According to DD-PBE0 on HSE06 geometries, the Al vacancy in alpha-aluminum(III) oxide (charge -1, spin 1, about C1 symmetry, nucleus: Al with 6 O at 1.76 to 2.08 Å, 1.94 Å from the atom with the most spin, mean of 2 alike) has a quadrupole coupling eQVzz/h of ²⁷Al of -6.08 MHz and a net spin on the atom (in its Voronoi cell) of -0.006 electrons.

At the PBEsol on HSE06 geometries level, H in an interstitial position in wurtzite aluminium nitride (P6_3mc) (charge 0, spin 1/2, about C3v symmetry, nucleus: Al with 4 N at 1.88 to 1.90 Å, 3.96 Å from the atom with the most spin, mean of 3 alike) (remark: this charge is never the stable one) shows a quadrupole coupling eQVzz/h of ²⁷Al of 1.73 MHz and a net spin on the atom (in its Voronoi cell) of 0.013 electrons.